Computed values

formula	symmetry	case	method	result
ordered Hf0.4Zr0.2Ti0.4N	#166	-	DFT-r2SCAN	DOS within ~0.2 eV of EF 0.384 states/eV per atom
ordered Cs0.5K0.5Fe2As2	#65	-0.75% uniaxial strain along [100]	DFT-PBE	DOS within ~0.2 eV of EF 0.802 states/eV per atom; degree of spin polarisation around EF -65.12 %; largest local magnetic moment (spin contribution) 0.940 μB; strain energy 0.317 meV per atom; axial stress under uniaxial loading (tensile positive) -0.579 GPa